Simulation summary

Task: estimate the TPSS result for WInO4 in #65.
Answer: DOS near EF (about ±0.2 eV) 0.202 states/eV per atom

Task: estimate the HISS result for Zr3Cu2NiGa3 in #189.
Answer: DOS near EF (about ±0.2 eV) 0.302 states/eV per atom

Task: estimate the DFT-HSE06 result for Nb2W2RuC5 in #156.
Answer: DOS near EF (about ±0.2 eV) 0.276 states/eV per atom

Task: estimate the rVV10 result for Nb3Te2 in I4/mmm (+1% biaxial strain in the (001) plane).
Answer: DOS near EF (about ±0.2 eV) 0.558 states/eV per atom, ΔE vs. the undeformed cell 3.651 meV atom⁻¹ and direction-averaged in-plane stress σip (positive for tension) 2.315 GPa

Q: What does SG4 give for Ti3HfCN3 in #107?
A: The DOS near EF (about ±0.2 eV) is 0.353 states/eV per atom.

Q: What does r²SCAN+D3(BJ)-ATM give for Cu5Ga in #65?
A: The DOS near EF (about ±0.2 eV) is 0.303 states/eV per atom.

Task: estimate the r²SCAN+D3(BJ) result for HfZrSe2Te2 in P-3m1.
Answer: DOS near EF (about ±0.2 eV) 0.202 states/eV per atom

Q: What does DFT-HSE06 give for RuNi3Si2 in #99?
A: The DOS near EF (about ±0.2 eV) is 0.235 states/eV per atom.

Q: What does mBEEF give for Hf2Mn in #139?
A: The DOS near EF (about ±0.2 eV) is 1.035 states/eV per atom and the mean Fermi speed is 3.250 10⁵ m/s.

Q: What does DFT-r2SCAN give for Ir2Al3 in #139?
A: The DOS near EF (about ±0.2 eV) is 0.543 states/eV per atom, the Drude ħω_p (rms average over x, y and z) is 4.627 eV, the in-plane Drude plasma frequency is 5.454 eV, the unscreened plasma frequency along c is 2.173 eV, the ρ0λ averaged over transport directions is 11.04 10⁻¹⁶ Ω m² and the ab-plane ρ × λ is 7.970 10⁻¹⁶ Ω m².

Task: estimate the DFT-HSE06 result for ZrPd in #129 (in the TaPd lattice).
Answer: DOS near EF (about ±0.2 eV) 0.539 states/eV per atom

Q: What does TM give for WReTe4 in #160?
A: The DOS near EF (about ±0.2 eV) is 0.512 states/eV per atom.

Q: What does rev-vdW-DF2 give for Y2RuNi in #123?
A: The DOS near EF (about ±0.2 eV) is 0.504 states/eV per atom.

Q: What does DFT (LDA) give for ZrAuLi in #107 (in the ZrAuCu lattice) (remark: doubtful: the average over energy may be far from the value at the Fermi level itself, and can even change the other way)?
A: The DOS near EF (about ±0.2 eV) is 0.535 states/eV per atom.

Q: What does TM give for B2 PdAl?
A: The DOS near EF (about ±0.2 eV) is 0.320 states/eV per atom and the mean Fermi speed is 10.29 10⁵ m/s.

Task: estimate the DFT-PBEsol result for CaZnBi in #139.
Answer: DOS near EF (about ±0.2 eV) 0.290 states/eV per atom

Q: What does r²SCAN+D3(BJ)-ATM give for Sc4SbTe4 in #12 (-3% uniaxial deformation along [001])?
A: The DOS near EF (about ±0.2 eV) is 0.329 states/eV per atom, the ΔE vs. the undeformed cell is 5.298 meV atom⁻¹ and the uniaxial normal stress (compression negative) is -2.082 GPa.

Q: What does SOGGA give for IrAu3 in I4/mmm (on the lattice of IrPt3)?
A: The DOS near EF (about ±0.2 eV) is 0.965 states/eV per atom, the mean Fermi speed is 3.274 10⁵ m/s, the Drude ħω_p (rms average over x, y and z) is 5.479 eV, the in-plane Drude plasma frequency is 5.761 eV, the unscreened plasma frequency along c is 4.866 eV and the ρ0λ averaged over transport directions is 8.257 10⁻¹⁶ Ω m².

Q: What does HSE12 give for ZrRh2Li in #123?
A: The DOS near EF (about ±0.2 eV) is 0.325 states/eV per atom and the mean Fermi speed is 7.049 10⁵ m/s.

Q: What does OFR2 give for MoPt in Pmma (+1% uniaxial strain along [001], other dimensions held)?
A: The DOS near EF (about ±0.2 eV) is 0.703 states/eV per atom, the mean Fermi speed is 3.817 10⁵ m/s, the ΔE vs. the undeformed cell is 2.112 meV atom⁻¹ and the uniaxial normal stress (compression negative) is 4.908 GPa.

Task: estimate the WC result for NiCuIn4 in P4/mmm.
Answer: DOS near EF (about ±0.2 eV) 0.361 states/eV per atom

Q: What does TASK give for Mo5Ru3 in #123?
A: The DOS near EF (about ±0.2 eV) is 1.109 states/eV per atom.

Task: estimate the LDA (VWN) result for Sc2Ti3Ir in #166.
Answer: DOS near EF (about ±0.2 eV) 2.264 states/eV per atom, spin polarisation of the electronic states near the Fermi level 2.42 % and largest single-site spin moment (m_max) 0.200 μB

Q: What does DFT-r2SCAN give for BaLaHf2O5 in #123?
A: The DOS near EF (about ±0.2 eV) is 0.157 states/eV per atom.